Simulation summary

| Compound | Space group | Method | Energy of formation [eV per atom] |
|---|---|---|---|
| tetragonal WNiSi2 | #123 | MACE-MPA-0 (machine-learned potential) | -0.2 |